Computed values

PBEsol run on Cd3Zn2Te5 (100) [I-4m2, #119], 6.7 Å film finished: ionization potential = 5.16 eV
r2SCAN+SOC run on Mg2Pd [I4_1/amd, #141], neutral Mg vacancy defect (Vac_Mg) (14-fold site), 48-atom cell, Mg-rich (remark: doubtful: it includes the strain energy of another functional's geometry) finished: formation enthalpy = 1.74 eV
PBEsol run on Hf2ZrMo3N6 [P-62m, #189] finished: formation energy = -1.12 eV atom⁻¹
evGW0@r2SCAN run on ZrO2 [P42/nmc] finished: theoretical width of the largest electronic gap close to EF = 5.871 eV, theoretical HOMO-LUMO energy gap ΔEHL = 5.871 eV; vs experiment: band gap = 5.8 eV (tetragonal)
r²SCAN run on MnAu2Ga [Pmmm] finished: unit-cell parameter a = 3.561 angstrom, lattice parameter b = 4.267 angstrom, lattice parameter c = 4.350 angstrom
PBEsol run on LiUN2 [I41/amd], (001) surface, 16.5 Å film finished: density of states within about 0.2 eV of the Fermi energy = 0.917 states/eV per atom, spin polarization P close to the Fermi level = 96.51 %, largest on-site spin moment = 0.844 μB
PBEsol run on Mg6Pt2Ag (10-11) [P-3m1, #164], 10.8 Å film finished: theoretical E_gap = 0.00 eV
PBEsol run on Cu2GeS2Se [Imm2, #44] finished: density of states within about 0.2 eV of the Fermi energy = 0.064 states/eV per atom, isotropic shear modulus μ (Hill approximation) = 33.52 GPa, E_VRH = 88.38 GPa, Hill-averaged Poisson ratio = 0.318, longitudinal wave speed cL in a polycrystal = 5.011 km s⁻¹, polycrystalline transverse sound velocity = 2.587 km s⁻¹
PBEsol run on Hf3SnO8 [P2], V substituting for Hf (site 1 of 3), 1 in 6 finished: total magnetization of the cell = 1 μB, largest on-site spin moment = 0.778 μB
N12 run on alpha-PbCl2-type MnF2 (remark: not the ground state) finished: net magnetic moment μ = 1.67 μB/atom
r²SCAN run on Zr6MnZn5 [Immm, #71] finished: density of states within about 0.4 eV of the Fermi energy = 0.522 states/eV per atom
HSE06 run on Zr3MoAl2N2 [P3m1] (remark: doubtful: it includes the strain energy of another functional's geometry) finished: formation energy = -0.92 eV atom⁻¹
PBEsol run on In3GaAs2Sb2 [C2/m], (100) surface, 13.4 Å film finished: average nearest-neighbour interatomic distance = 2.700 angstrom, extent of the slab's atomic coordinates along the surface normal = 12.45 angstrom, closest atom–atom distance = 2.571 angstrom
HISS run on KGaSe2 (001) [C2/c, #15], 5.4 Å film finished: ionization potential = 6.16 eV
HSE06 run on W3Te4, (10-11) film, about 14 Å thick finished: work function = 4.89 eV
PBEsol run on TaRu5Si4 [P4/mmm, #123] finished: B0 = 277 GPa